DFT results

r2SCAN gives a Co5CuSe8(210) slab in F-43m a γ_surf of 0.8 J m-2.
r2SCAN gives a ZnNiGe(0001) slab in P63/mmc (ISPIN = 1) (remark: perhaps lowered by a distortion) a γ_surf of 0.3 J m-2.
r2SCAN+rVV10 predicts that a SnMgCaTe3(11-20) slab in P3m1 has a γ_surf of 0.6 J m-2.
r2SCAN predicts that a VTa2B4(017) slab in Immm has a γ_surf of 3.2 J m-2.